Formula, Theory, Remark, E(substitutional N) − E(most stable N state there) [eV], Energy of the N interstitial relative to the lowest-energy N configuration there [eV]
diffusion of N along the boundary of a Σ7 (321)[-111] symmetric tilt bicrystal of fcc Rh, r²SCAN, this method missed its lab check, 0.65, 0.00